crystal  symmetry  functional  result
monoclinic C13H21NO2S2  P2_1  r²SCAN+rVV10  effective hole mass along a direction 4° from the a axis 9.1 m₀; b-axis hole mass mh,b 20 m₀; hole effective mass at 4 degrees from the direction perpendicular to the ab plane 38 m₀
BaAg2Al  P63/mmc  r2SCAN meta-GGA  absorptive part of the interband relative permittivity at 3 eV 3.6; absorptive part of the interband relative permittivity at 5 eV 3.9
trigonal NiVAsO6  P-31c  r²SCAN+U  site-averaged Ni spin moment (incl. induced contributions) 2 μ_B
monoclinic C14H12O2Se  C2/c  r²SCAN+rVV10  electron DOS mass mde 6.7 m₀; NC (300 K) 4.4e+20 cm⁻³; gap to the next-higher conduction band 0.02 eV; effective hole mass 6.6 m₀; mh* (DOS) 7.7 m₀; effective density of states in the valence band at 300 K 5.3e+20 cm⁻³